First-principles data

Calculations on a hafnium substitutional on bismuth (site 2 of 3) in rhombohedral Bi₃SbTe₆ (space group R3m) (1 out of 12) with LDA (remark: doubtful: it includes the strain energy of another functional's geometry) yield a ΔE_sub of -0.89 eV. Calculations on a niobium substitutional on titanium in trigonal TiSnSe₄ (space group P3̄m1) (1-in-4 doping, with +1% equibiaxial strain parallel to (0001)) with PBE (remark: doubtful: it includes the strain energy of another functional's geometry) yield a ΔE_sub of 0.98 eV.